Computed values

At the r2SCAN on HSE06 geometries level, vanadium at the silicon position in 3C-SiC (space group F-43m, no. 216) (3C polytype, charge -1, spin 1, about Td symmetry, nucleus: C with 4 Si at 1.88 to 1.90 Å, 3.61 Å from the atom with the most spin, mean of 12 alike) shows an atomic spin population (Voronoi partitioning) of 0.000 electrons.
At the r2SCAN on HSE06 geometries level, the (N_O–Cuᵢ) defect complex in monoclinic HfO₂ (space group P2₁/c, no. 14) (charge +1, spin 1/2, on the O site with 3 Hf at a mean 2.08 Å, about C1 symmetry, nucleus: Hf with 7 O at 2.04 to 2.23 Å and 1 Cu at 2.54 Å, 2.54 Å from the atom with the most spin) shows an atomic spin population (Voronoi partitioning) of -0.005 electrons.